a-SiO₂ with a surface OH coverage of 4.1 per nm², reaction O-H* + Ru(EtCp)2 → O-Ru(EtCp)* + EtCpH (Ru(EtCp)2 = bis(ethylcyclopentadienyl)ruthenium) at a full inhibitor layer of butyl(dimethylamino)dimethylsilane (bound by SiMe2(nBu)(NMe2) + H* → SiC6H15* + C2H7N; 2.1 per nm²), 1.45 nm² slab cell, gas phase at 10 Pa by transition-state theory on rev-vdW-DF2//r2SCAN+rVV10 (remark: not checked against measurements; an unconfirmed saddle; one patch of a glass that a learned potential made; the separated products may be too high; the slab has a lower form; with estimated vibrations) → log10 of the net rate per site in s⁻¹, ignoring competing reactions (150 °C) -27.7, log10 of the net rate per site in s⁻¹, ignoring competing reactions (250 °C) -23.0, log10 of the net rate per site in s⁻¹, ignoring competing reactions (350 °C) -19.8
amorphous Si3N4 with 4.3 NH2 and 4.3 NH per nm², reaction C2H5S2* → C2H4S + S* + H* at a full inhibitor layer of 1,2-ethanedithiol (bound by ethanedithiol + NH2* → C2H5S2* + NH3; 3.4 per nm²), 1.16 nm² cell by transition-state theory on ωB97M-V//r2SCAN+rVV10 (remark: r2SCAN+rVV10 missed its lab check on layers' densities and losses; its edge-sharing tetrahedra may be unusually reactive; one patch of a glass that a learned potential made; other bonds change too; the reference surface relaxed to a lower form; the slab has a lower form) → log10 of the net rate per site in s⁻¹, ignoring competing reactions (150 °C) -16.9, log10 of the net rate per site in s⁻¹, ignoring competing reactions (250 °C) -11.3, log10 of the net rate per site in s⁻¹, ignoring competing reactions (350 °C) -7.5, log10 of the net rate per site in s⁻¹, ignoring competing reactions (450 °C) -4.7
a-HfO₂ with a surface OH coverage of 6.7 per nm², reaction [C5H9O2]* + Hf(NMe2)4 → NMe2* + [C5H9O2]Hf(NMe2)3* (Hf(NMe2)4 = tetrakis(dimethylamido)hafnium) at a full inhibitor layer of pivalic acid (bound by tBuCOOH + OH* → C5H9O2* + H2O; 3.3 per nm²), 1.19 nm² slab cell, gas phase at 10 Pa by transition-state theory on r2SCAN+rVV10 (remark: not checked against measurements; a chelated product may be lower; a higher saddle may lie on the way; a product has no bond to the surface, and might desorb; an unconfirmed saddle; one patch of a glass that a learned potential made; the product can fall back, so it assumes a further step that takes 1 s; with estimated vibrations) → log10 of the net rate per site in s⁻¹, ignoring competing reactions (150 °C) -26.5, log10 of the net rate per site in s⁻¹, ignoring competing reactions (250 °C) -25.4, log10 of the net rate per site in s⁻¹, ignoring competing reactions (350 °C) -24.7
clean W(110), reaction Hf(NMe2)4 → Hf(NMe2)3* + NMe2* (Hf(NMe2)4 = tetrakis(dimethylamido)hafnium) at a full inhibitor layer of butylamine (bound by BuNH2 → C4H10N* + ½ H2; 6.1 per nm²), 1.48 nm² slab cell, gas phase at 10 Pa by transition-state theory on optB88-vdW//r2SCAN+rVV10 (remark: not checked against measurements; a surface atom is drawn up, over an unknown barrier; from a constrained structure, not a true saddle; the final products' energy is unknown; with estimated vibrations) → log10 of the net rate per site in s⁻¹, ignoring competing reactions (150 °C) -111.8, log10 of the net rate per site in s⁻¹, ignoring competing reactions (250 °C) -91.7, log10 of the net rate per site in s⁻¹, ignoring competing reactions (350 °C) -78.1
bare (100) face of TiN, reaction thiophene → C4H4S* (with its ring open), 1.16 nm² slab cell, gas phase at 10 Pa by transition-state theory on optB88-vdW//r2SCAN+rVV10 (remark: r2SCAN+rVV10 missed its lab check on sticking probabilities; the product can fall back, so it assumes a further step that takes 1 s) → log10 of the net rate per site in s⁻¹, ignoring competing reactions (150 °C) -4.7, log10 of the net rate per site in s⁻¹, ignoring competing reactions (250 °C) -6.3, log10 of the net rate per site in s⁻¹, ignoring competing reactions (350 °C) -7.4, log10 of the net rate per site in s⁻¹, ignoring competing reactions (450 °C) -8.2
bare Co(0001), reaction Hf(NMe2)4 → Hf(NMe2)3* + NMe2* (Hf(NMe2)4 = tetrakis(dimethylamido)hafnium) at a full inhibitor layer of ethanol (bound by EtOH → C2H5O* + ½ H2; 5.4 per nm²), less one molecule per cell,, 1.47 nm² cell, gas at 10 Pa by transition-state theory on optB88-vdW//r2SCAN+rVV10 (remark: not checked against measurements; an unconfirmed saddle; the product can fall back, so it assumes a further step that takes 1 s; the reference layer relaxed to a lower form; with estimated vibrations) → log10 of the net rate per site in s⁻¹, ignoring competing reactions (150 °C) -32.9, log10 of the net rate per site in s⁻¹, ignoring competing reactions (250 °C) -30.1, log10 of the net rate per site in s⁻¹, ignoring competing reactions (350 °C) -28.2
clean Ru(0001), reaction Ru(cymene)(chd) → C16H21Ru* + H* (by C-H scission; Ru(cymene)(chd) = (1,3-cyclohexadiene)(p-cymene)ruthenium) at a full inhibitor layer of acetic acid (bound by AcOH → C2H3O2* + ½ H2; 7.6 per nm²), less one molecule per cell,, 1.57 nm² slab cell, gas phase at 10 Pa by transition-state theory on r2SCAN+rVV10 (remark: not checked against measurements; assumes that the H is carried off; with estimated vibrations) → log10 of the net rate per site in s⁻¹, ignoring competing reactions (150 °C) -11.6, log10 of the net rate per site in s⁻¹, ignoring competing reactions (250 °C) -9.9, log10 of the net rate per site in s⁻¹, ignoring competing reactions (350 °C) -8.8
a-Al₂O₃ with a surface OH coverage of 7.2 per nm², reaction [C4H10N]* + MoO2Cl2 → Cl* + [C4H10N]MoO2Cl at a full inhibitor layer of butylamine (bound by BuNH2 + OH* → C4H10N* + H2O; 3.6 per nm²), 1.11 nm² slab cell, gas phase at 10 Pa by transition-state theory on ωB97M-V//r2SCAN+rVV10 (remark: not checked against measurements; from a constrained structure, not a true saddle; one patch of a glass that a learned potential made; the separated products may be too high; the slab has a lower form; with estimated vibrations) → log10 of the net rate per site in s⁻¹, ignoring competing reactions (250 °C) -5.0, log10 of the net rate per site in s⁻¹, ignoring competing reactions (400 °C) -4.1, log10 of the net rate per site in s⁻¹, ignoring competing reactions (550 °C) -3.4
amorphous Si₂N₂O substrate exposing 1.7 NH₂, 3.4 OH and 3.4 NH sites per square nanometer, reaction O-H* + Si2H6 → O-SiH2(SiH3)* + H2, 1.18 nm² slab cell, gas phase at 10 Pa by transition-state theory on optB88-vdW//r2SCAN+rVV10 (remark: r2SCAN+rVV10 missed its lab check on sticking probabilities; its edge-sharing tetrahedra may be unusually reactive; one patch of a glass that a learned potential made; the slab has a lower form) → log10 of the net rate per site in s⁻¹, ignoring competing reactions (150 °C) -9.5, log10 of the net rate per site in s⁻¹, ignoring competing reactions (250 °C) -7.6, log10 of the net rate per site in s⁻¹, ignoring competing reactions (350 °C) -6.2, log10 of the net rate per site in s⁻¹, ignoring competing reactions (450 °C) -5.3
amorphous WO3 with 4.1 OH per nm² (a model of tungsten's native oxide), reaction O-H* + MoO2Cl2 → O-MoO2Cl* + HCl at a full inhibitor layer of (dimethylamino)trimethylsilane (bound by SiMe3(NMe2) + H* → SiC3H9* + C2H7N; 2.7 per nm²), 1.46 nm² cell, gas at 10 Pa by transition-state theory on r2SCAN+rVV10 (remark: not checked against measurements; from a constrained structure, not a true saddle; one patch of a glass that a learned potential made; the products lie above the transition state; with estimated vibrations) → log10 of the net rate per site in s⁻¹, ignoring competing reactions (250 °C) -11.4, log10 of the net rate per site in s⁻¹, ignoring competing reactions (400 °C) -8.3, log10 of the net rate per site in s⁻¹, ignoring competing reactions (550 °C) -6.5
bare Mo(110), reaction Mo(NMe2)4 → Mo(NMe2)3* + NMe2* (Mo(NMe2)4 = tetrakis(dimethylamido)molybdenum) at a full inhibitor layer of bis(dimethylamino)dimethylsilane (bound by SiMe2(NMe2)2 → SiC6H17N2* + ½ H2; 2.0 per nm²), less one molecule per cell,, 1.54 nm² cell, gas at 10 Pa by transition-state theory on rev-vdW-DF2//r2SCAN+rVV10 (remark: not checked against measurements; from a constrained structure, not a true saddle; the inhibitors move aside, over an unknown barrier; the product can fall back, so it assumes a further step that takes 1 s; with estimated vibrations) → log10 of the net rate per site in s⁻¹, ignoring competing reactions (150 °C) 2.4, log10 of the net rate per site in s⁻¹, ignoring competing reactions (250 °C) -1.3, log10 of the net rate per site in s⁻¹, ignoring competing reactions (350 °C) -3.9
Cu native-oxide surrogate, Cu₂O(100) with 5.6 bridging OH per square nanometer, reaction O-[C3H9Si]* + Ru(EtCp)2 → O-Ru(EtCp)* + [C3H9Si]EtCp (Ru(EtCp)2 = bis(ethylcyclopentadienyl)ruthenium) at a full inhibitor layer of (dimethylamino)trimethylsilane (bound by SiMe3(NMe2) + H* → SiC3H9* + C2H7N; 2.8 per nm²), less one molecule per cell,, 1.43 nm² slab cell, gas phase at 10 Pa by transition-state theory on HSE06-D3(BJ)//r2SCAN+rVV10 (remark: not checked against measurements; from a constrained structure, not a true saddle; the final products' energy is unknown; with estimated vibrations) → log10 of the net rate per site in s⁻¹, ignoring competing reactions (150 °C) -56.2, log10 of the net rate per site in s⁻¹, ignoring competing reactions (250 °C) -45.7, log10 of the net rate per site in s⁻¹, ignoring competing reactions (350 °C) -38.6
bare Cu(111), reaction Ta(NMe2)5 → C10H29N5Ta* + H* (by C-H scission; Ta(NMe2)5 = pentakis(dimethylamido)tantalum), 0.88 nm² cell, gas at 10 Pa by transition-state theory on optB88-vdW//r2SCAN+rVV10 (remark: r2SCAN+rVV10 missed its lab check on sticking probabilities; assumes that the H is carried off; crowded by its periodic images) → log10 of the net rate per site in s⁻¹, ignoring competing reactions (150 °C) 4.0, log10 of the net rate per site in s⁻¹, ignoring competing reactions (250 °C) 4.0, log10 of the net rate per site in s⁻¹, ignoring competing reactions (350 °C) 3.5, log10 of the net rate per site in s⁻¹, ignoring competing reactions (450 °C) 3.0